r²SCAN run on orthorhombic Ag5 Al2 Ga1 [Pbam] finished: heat of formation = 0.01 eV atom⁻¹
r²SCAN+rVV10 run on monoclinic Bi1 F8 Ir1 [P2_1/m] finished: heat of formation = -2.04 eV atom⁻¹
r²SCAN+U run on tetragonal Ac1 Cu2 F8 Na1 [I422] finished: heat of formation = -2.94 eV atom⁻¹
r²SCAN+U run on monoclinic Br7 Pu1 Rb3 [Cm] finished: heat of formation = -1.81 eV atom⁻¹
r²SCAN+rVV10 run on trigonal Ag1 Mn1 Na1 Te2 [P3m1] finished: heat of formation = -0.60 eV atom⁻¹
r²SCAN run on orthorhombic Mg2 Sn3 Y1 [Cmmm] finished: heat of formation = -0.37 eV atom⁻¹
r²SCAN run on tetragonal Fe1 Ga5 Y1 [P4/mmm] finished: heat of formation = -0.38 eV atom⁻¹
r²SCAN run on orthorhombic Co2 In3 Sc3 [Immm] finished: heat of formation = -0.38 eV atom⁻¹